Simulation summary

## NiV3O8 (C2, no. 5)
r2SCAN+U results
total magnetic moment per atom: 0.00 μ_B/atom

## HfTiMoPt (F-43m, no. 216)
DFT-r2SCAN results
formation energy from the elements: -0.66 eV/atom

## PdInTe4 (C2/m)
r2SCAN+rVV10 results
ρλ figure of merit along the worst transport axis: 19.7 ×10⁻¹⁶ Ω m²

## Ca2Ga3Ge (Pmm2)
DFT-r2SCAN results
width of the hyperbolic region: 0.00 eV
mean imaginary dielectric constant ε₂ due to interband transitions at wavelengths of 800 to 2500 nm: 8.1